The neutral point defect Va(Ni) (site 2 of 4) in Ni4GeSi (No. 31) (pure-element reservoirs, 24-atom supercell) was studied in PET-OMat-S (machine-learned potential), where its defect formation energy equals 1.04 eV.
Mg3ZnO4 (No. 139) was studied in DFT (PBE), where its formation energy from the elements equals -2.38 eV/atom.
Within DFT (LDA), the point defect Nb(Ta) in TaSnSe4 (No. 164) (16.7% Nb doping) (remark: doubtful) is found to have an average DOS within approximately ±0.4 eV of the Fermi level of 0.566 states/eV per atom.
An atomically thin sheet of GeBiSbTe2Se2 was studied in DFT (PBEsol), where its electron affinity (EA) equals 4.73 eV.
Within PET-OMat-S+D3(BJ) (machine-learned potential), CdZnAs2S6 (No. 5) is found to have a formation energy from the elements of -0.30 eV/atom.
Within DFT (LDA), the point defect Hg(Ga) in ScCu2GaO4 (No. 164) (1 out of 4) (remark: doubtful: the moment doesn't fit the electron count, so bands are partly filled on this k-mesh) is found to have a computed largest gap near EF of 0.939 eV and a computed energy separation between the highest filled and lowest empty states of 0.000 eV.
the alane (010) surface (No. 58) (slab thickness = 3.7 Å) was studied in DFT (LDA), where its electron affinity (EA) equals 3.27 eV.
Within PBE+D3(BJ), an atomically thin sheet of Sb2SeTe2 (No. 160) (2L) (remark: doubtful) is found to have an ionization potential of 4.41 eV.
Within PET-OMat-S (machine-learned potential), the RuCoSi2 (110) surface (No. 123) (slab thickness = 6.2 Å) is found to have a surface energy σ of 1.14 J m-2.
MnCoP (No. 62) was studied in DFT (r2SCAN), where its computed E_gap equals 0.00 eV.
Within PET-MAD-S 1.6 (machine-learned potential), K8Sb5P (Cm) is found to have a bulk modulus of 16 GPa.
the In3GaSb4 (010) surface (No. 8) (slab thickness = 11.5 Å) was studied in vdW-DF-cx (remark: doubtful: it includes the strain energy of another functional's geometry), where its surface energy σ equals 0.52 J m-2.